Formula & Symmetry & Method & Hole mass (harmonic mean over directions) [m_e] & Shear modulus (Hill average) [GPa] & Young's modulus (Hill average) [GPa] & Poisson's ratio (Hill average) & Longitudinal speed of sound in a polycrystal [km/s] \\
\hline
Al2PAsO8 & Cmmm & PBEsol & 1.296 & 161.1 & 393.5 & 0.221 & 9.831 \\